Simulation summary

We ran GGA-PBEsol on Rb<sub>3</sub>SbF<sub>6</sub> (space group R3, rhombohedral) and found that its E<sub>form</sub> is -2.61 eV atom⁻¹.

When Ag<sub>5</sub>CoSn<sub>2</sub> intermetallic (space group R3m, rhombohedral) is calculated with AM05 (remark: doubtful: it includes the strain energy of another functional's geometry), the E<sub>form</sub> is 0.08 eV atom⁻¹.

When Ag<sub>5</sub>In<sub>2</sub>Sn intermetallic (space group I4/mmm, tetragonal) is calculated with GGA-PBEsol, the E<sub>form</sub> is 0.01 eV atom⁻¹.

When yttrium palladium phosphide (YPdP) (space group P-6m2, hexagonal) is calculated with GGA-PBEsol, the E<sub>form</sub> is -1.32 eV atom⁻¹.